DFT results

PBE run on CSi7 [Amm2, No. 38], P_{C} center, 1 in 4 (remark: doubtful: it includes the strain energy of another functional's geometry) finished: substitutional energy = -1.92 eV